Q: What does SevenNet-0 (machine-learned potential) give for the Fe-Co-Pd compound FeCo2Pd3 (Cm) (remark: doubtful: it relaxed to a cell whose proportions differ from the given one's by over 8%)?
A: The GH is 40.19 GPa, the isotropic Young's modulus in the Voigt–Reuss–Hill (VRH) scheme is 109.7 GPa, the maximum zone-centre phonon frequency ω_max of the modelled cell is 230.7 cm^-1, the Poisson's ratio (Voigt–Reuss–Hill average) is 0.364, the vL (polycrystal) is 4.360 km s⁻¹ and the vt (polycrystal) is 2.015 km s⁻¹.

Task: estimate the DFT (PBEsol) result for a neutral Rb monovacancy in perovskite-type NbRbO3 (Amm2) (30-atom simulation cell) (remark: doubtful).
Answer: net spin magnetic moment per cell 0.250 μB and maximum site-projected spin moment 0.023 μB